DFT results

crystal	system	method	remark	result
bare (0001)-oriented ruthenium surface	ordered monolayer of the carboxylic acid C5H10O2 (R-COOH → RCOO* + ½ H2, R = butyl)	BEEF-vdW on rev-vdW-DF2 geometries	not checked against measurements; a small difference, which magnifies errors	reaction energy per additional molecule as coverage goes from 3.97 to 4.54 nm⁻² (negative if favourable) -1.3 eV; reaction energy per additional molecule as coverage goes from 4.54 to 5.29 nm⁻² (negative if favourable) -0.7 eV
clean anatase TiO$_2$(101) surface	ordered monolayer of the phosphonic acid C12H11O3P (R-PO(OH)2 → RPO3H* + H*, R = biphenyl-4-yl, H* on a surface anion)	r²SCAN+rVV10 on rev-vdW-DF2 geometries	not checked against measurements; a small difference, which magnifies errors; at one density or more, not every molecule is bonded to the surface; at one density or more, protons moved, so the layer isn't quite the equation's product	reaction energy per additional molecule as coverage goes from 3.45 to 5.17 nm⁻² (negative if favourable) -0.4 eV
Co (0001), bare	inhibitor layer of acetic acid (bound by AcOH → C2H3O2* + ½ H2), supercell area of 1.47 nm²	optB88-vdW//r²SCAN+rVV10	r2SCAN+rVV10 missed its lab check on layers' densities and losses	coverage-dependent reaction energy per added molecule (4.8 to 5.4 molecules per nm²) -1.21 eV; coverage-dependent reaction energy per added molecule (5.4 to 6.1 molecules per nm²) -1.03 eV; coverage-dependent reaction energy per added molecule (6.1 to 6.8 molecules per nm²) -0.43 eV; coverage-dependent reaction energy per added molecule (6.8 to 7.5 molecules per nm²) -0.09 eV
clean, unfunctionalized surface of amorphous HfO$_2$	inhibitor layer of (dimethylamino)trimethylsilane (bound by SiMe3(NMe2) → SiC3H9* + C2H6N*), supercell area of 1.19 nm²	ωB97M-V//r²SCAN+rVV10	r2SCAN+rVV10 missed its lab check on layers' densities and losses; one more molecule would fit; one patch of a glass that a learned potential made; sensitive to the site	coverage-dependent reaction energy per added molecule (0 to 0.8 molecules per nm²) -2.26 eV; coverage-dependent reaction energy per added molecule (0.8 to 1.7 molecules per nm²) -1.36 eV
Mo (110), bare	inhibitor layer of (dimethylamino)trimethylsilane (bound by SiMe3(NMe2) → SiC5H14N* + ½ H2), supercell area of 1.54 nm²	r²SCAN+rVV10	this method missed its lab check on layers' densities and losses	coverage-dependent reaction energy per added molecule (0 to 0.7 molecules per nm²) -1.64 eV; coverage-dependent reaction energy per added molecule (0.7 to 1.3 molecules per nm²) -1.38 eV; coverage-dependent reaction energy per added molecule (1.3 to 2 molecules per nm²) -1.20 eV; coverage-dependent reaction energy per added molecule (2 to 2.6 molecules per nm²) -0.46 eV
clean TiN(100) surface	inhibitor layer of 1-hexyne (bound by BuCCH → C6H9* + ½ H2), supercell area of 1.78 nm²	r²SCAN+rVV10	this method missed its lab check on layers' densities and losses; its electronic state is in doubt	coverage-dependent reaction energy per added molecule (0 to 0.6 molecules per nm²) -0.82 eV; coverage-dependent reaction energy per added molecule (0.6 to 1.1 molecules per nm²) -0.93 eV; coverage-dependent reaction energy per added molecule (1.1 to 1.7 molecules per nm²) -0.89 eV; coverage-dependent reaction energy per added molecule (1.7 to 2.2 molecules per nm²) -0.99 eV; coverage-dependent reaction energy per added molecule (2.2 to 3.4 molecules per nm²) -0.88 eV; coverage-dependent reaction energy per added molecule (3.4 to 3.9 molecules per nm²) -0.40 eV
amorphous Ta$_2$O$_5$ with 4.7×10¹⁴ OH/cm²	inhibitor layer of acetylacetone (enol) (bound by Hacac + OH* → C5H7O2* + H2O), supercell area of 1.27 nm²	HSE06-D3(BJ)//r²SCAN+rVV10	r2SCAN+rVV10 missed its lab check on layers' densities and losses; one patch of a glass that a learned potential made; the slab has a lower form	coverage-dependent reaction energy per added molecule (0 to 0.8 molecules per nm²) -0.87 eV; coverage-dependent reaction energy per added molecule (0.8 to 1.6 molecules per nm²) -0.60 eV; coverage-dependent reaction energy per added molecule (1.6 to 2.4 molecules per nm²) -0.28 eV; coverage-dependent reaction energy per added molecule (2.4 to 3.1 molecules per nm²) -0.02 eV; coverage-dependent reaction energy per added molecule (3.1 to 3.9 molecules per nm²) 0.38 eV
bare C54-TiSi2(001)	inhibitor layer of butanethiol (bound by BuSH → C4H9S* + H*), 1.57 nm² cell	RPBE//r²SCAN+rVV10	r2SCAN+rVV10 missed its lab check on layers' densities and losses; the slab has a lower form	coverage-dependent reaction energy per added molecule (0 to 0.6 molecules per nm²) -0.91 eV; coverage-dependent reaction energy per added molecule (0.6 to 1.3 molecules per nm²) -0.78 eV; coverage-dependent reaction energy per added molecule (1.3 to 1.9 molecules per nm²) -0.70 eV; coverage-dependent reaction energy per added molecule (1.9 to 2.6 molecules per nm²) -0.51 eV; coverage-dependent reaction energy per added molecule (2.6 to 3.2 molecules per nm²) -0.69 eV; coverage-dependent reaction energy per added molecule (3.2 to 3.8 molecules per nm²) -0.18 eV
bare (111)-oriented copper surface	ordered monolayer of the thiol C7H8S (R-SH → RS* + ½ H2, R = benzyl)	optB88-vdW on rev-vdW-DF2 geometries	not checked against measurements; without the metal adatoms that real thiolates bind; a small difference, which magnifies errors	reaction energy per additional molecule as coverage goes from 3.64 to 4.55 nm⁻² (negative if favourable) -1.8 eV; reaction energy per additional molecule as coverage goes from 4.55 to 5.21 nm⁻² (negative if favourable) 0.8 eV
clean α-Al$_2$O$_3$(0001) surface	ordered monolayer of the amine C10H6F17N (R-NH2 → RNH2*, R = 1H,1H,2H,2H-perfluorodecyl)	BEEF-vdW on rev-vdW-DF2 geometries	not checked against measurements; a small difference, which magnifies errors	reaction energy per additional molecule as coverage goes from 2.04 to 2.56 nm⁻² (negative if favourable) -0.9 eV; reaction energy per additional molecule as coverage goes from 2.56 to 3.41 nm⁻² (negative if favourable) -2.1 eV
bare ($\bar{1}$11)-oriented monoclinic ZrO$_2$ surface	ordered monolayer of the thiol C6H6S (R-SH → RS* + H*, R = phenyl, H* on a surface anion)	optB88-vdW on rev-vdW-DF2 geometries	not checked against measurements; a small difference, which magnifies errors; at one density or more, protons moved, so the layer isn't quite the equation's product	reaction energy per additional molecule as coverage goes from 2.25 to 4.51 nm⁻² (negative if favourable) -0.9 eV
bare (111)-oriented gold surface	ordered monolayer of the thiol C8H18S (R-SH → RS* + ½ H2, R = octyl)	BEEF-vdW on rev-vdW-DF2 geometries	not checked against measurements; without the metal adatoms that real thiolates bind; without the herringbone reconstruction; a small difference, which magnifies errors	reaction energy per additional molecule as coverage goes from 3.92 to 4.58 nm⁻² (negative if favourable) -0.6 eV; reaction energy per additional molecule as coverage goes from 4.58 to 5.49 nm⁻² (negative if favourable) 1.4 eV
bare (110)-oriented tungsten surface	ordered monolayer of the phosphonic acid C12H27O3P (R-PO(OH)2 → RPO3* + H2, R = dodecyl)	BEEF-vdW on rev-vdW-DF2 geometries	not checked against measurements; a small difference, which magnifies errors	reaction energy per additional molecule as coverage goes from 3.54 to 4.04 nm⁻² (negative if favourable) -3.9 eV; reaction energy per additional molecule as coverage goes from 4.04 to 4.72 nm⁻² (negative if favourable) -3.3 eV
amorphous SiO2 with 4.1 OH per nm²	inhibitor layer of (dimethylamino)dimethyl(3,3,3-trifluoropropyl)silane (bound by SiMe2(C2H4CF3)(NMe2) + H* → SiC5H10F3* + C2H7N), 1.45 nm² cell	rev-vdW-DF2//r²SCAN+rVV10	r2SCAN+rVV10 missed its lab check on layers' densities and losses; one patch of a glass that a learned potential made; the slab has a lower form	coverage-dependent reaction energy per added molecule (0 to 0.7 molecules per nm²) -1.13 eV; coverage-dependent reaction energy per added molecule (0.7 to 1.4 molecules per nm²) -0.99 eV; coverage-dependent reaction energy per added molecule (1.4 to 2.1 molecules per nm²) -0.96 eV; coverage-dependent reaction energy per added molecule (2.1 to 2.8 molecules per nm²) -0.49 eV
pristine Cu$_2$O(111)	ordered monolayer of the phosphonic acid C10H6F17O3P (R-PO(OH)2 → RPO3H* + H*, R = 1H,1H,2H,2H-perfluorodecyl, H* on a surface anion)	BEEF-vdW on rev-vdW-DF2 geometries	not checked against measurements; a non-stoichiometric surface may be more stable; a small difference, which magnifies errors; at one density or more, includes a rearrangement of the surface; at one density or more, a proton has passed between the heads, so the equation gives their average form	reaction energy per additional molecule as coverage goes from 2.15 to 3.23 nm⁻² (negative if favourable) -3.5 eV
Si(100) (2×1) reconstructed surface with every dimer atom capped by one Cl	inhibitor layer of butanethiol (bound by BuSH + Cl* → C4H9S* + HCl), supercell area of 1.18 nm²	r²SCAN+rVV10	this method missed its lab check on layers' densities and losses; this layer may not form	coverage-dependent reaction energy per added molecule (0 to 0.8 molecules per nm²) 0.08 eV; coverage-dependent reaction energy per added molecule (0.8 to 1.7 molecules per nm²) 0.08 eV; coverage-dependent reaction energy per added molecule (1.7 to 2.5 molecules per nm²) -0.02 eV; coverage-dependent reaction energy per added molecule (2.5 to 3.4 molecules per nm²) 0.11 eV; coverage-dependent reaction energy per added molecule (3.4 to 4.2 molecules per nm²) 0.11 eV; coverage-dependent reaction energy per added molecule (4.2 to 5.1 molecules per nm²) 0.32 eV